Calculated properties

r2SCAN with half a core hole gives an O atom (neighbours Zn at 1.98 Å (which has 4 O), In at 2.08 Å (5 O), In at 2.12 Å (5 O)) in amorphous phase of In-Ga-Zn-O with 5:1:3 cation stoichiometry (non-defective cell, melt-quench realization 4, spectrum broadened by 1 eV, photon energies calibrated using the experimental ZnO peak) (remark: not checked against measurements; a learned potential made the glass) an O K-edge absorption cross section at the 1st of 4 peaks of 0.88 Mb, an O K-edge XAS intensity at the top of peak 2 of 4 (as a cross section) of 0.96 Mb, an O K-edge absorption cross section at the 3rd of 4 peaks of 0.81 Mb and an O K-edge XAS peak cross-section (peak 4 of 4) of 0.47 Mb.
ωB97M-V/SMD//B3LYP-D4 gives the first intermediate in the aqueous cleavage of the Si-N bond of Si(OH)3-NHSi(OH)3 (a cluster model of silicon nitride) by F⁻ (3 further explicit waters, etchant at 1 mol/L, associative path; at this point: adduct) a Wiberg bond order (WBO) of the silicon–nitrogen bond to the leaving group of 0.72, an IAO atomic charge at the Si centre of 1.86 e, an IAO-derived partial atomic charge on the N being displaced of -1.22 e and a Si-F WBO (newly formed bond) of 0.42.
r2SCAN on HSE06 geometries predicts that a vacancy–magnesium defect pair (V_N–Mg_Si) in beta-Si3N4 (charge 0, spin 1/2, on the N site with 3 Si at a mean 1.73 Å, about Cs symmetry, nucleus: N with 3 Si at 1.69 to 1.76 Å, 1.69 Å from the atom with the most spin, mean of 2 alike) (remark: this charge is never the stable one) has a ¹⁴N nuclear quadrupole coupling constant of -2.22 MHz and a net unpaired spin inside the atomic Voronoi polyhedron of 0.027 electrons.
RPBE//rev-vdW-DF2 gives cyclo-C(CH3)CH2CH2CH2CH2CH2 adsorbed on Mo(110) (remark: the same calculation in rev-vdW-DF2 missed its lab check) a formation energy relative to CH4(g) and H2(g) of 6.79 eV.
HSE06 predicts that defect complex V_O + 2 H near the heterointerface of an amorphous Al2O3 film on amorphous InGa3Zn2O8 (0.3 Å into the a-InGa3Zn2O8 from interface 1) (remark: one site in one model; this method missed its lab check) has an isotropic hyperfine coupling constant A_iso of the 1H nucleus with the most spin density, charge state +1 of 1007.0 MHz.
r2SCAN+rVV10 gives an unsupported (111) nanosheet comprising 5 cationic layers of orthorhombic Pbcn-HfO2 (indexed with a = 4.9 Å, b = 5.7 Å, c = 5.2 Å, clean slab biaxially strained by +1.5%) (remark: not checked against measurements) a vertical distance from cation layer 1 to cation layer 2, counted from the surface and averaged over the upper and lower faces of 2.985 angstrom and a vertical distance from cation layer 2 to cation layer 3, counted from the surface and averaged over the upper and lower faces of 2.993 angstrom.
r2SCAN gives an O atom (bonded to 2 Ga and 1 Zn; 2.92 Å from the defect) at an O vacancy holding one H (charge -1; as H on metal; the missing O was bonded to 3 Ga; nearest metals Ga at 1.8 Å, Ga at 2.2 Å, Ga at 2.4 Å, Ga at 2.8 Å and Zn at 3.2 Å) in amorphous In-Ga-Zn oxide (In:Ga:Zn = 1:4:1) (remark: such values missed their lab check; a learned potential made the glass; it may ionize in a larger cell; metals trap two of the electrons, and in HSE06 such forms are almost never as stable as charge +1) a C_Q(¹⁷O) of 5.08 MHz and an asymmetry parameter of the nuclear quadrupole interaction of 0.42.
PBEsol ΔSCF on r2SCAN geometries gives an oxygen monovacancy (V_O) in bixbyite In2O3 [Ia-3] (charge +2, atom: O with 4 In at 2.13 to 2.33 Å, 2.6 Å from the defect) (remark: such values missed their lab check) an O 1s core-level binding energy shift from the defect-free crystal of 1.07 eV.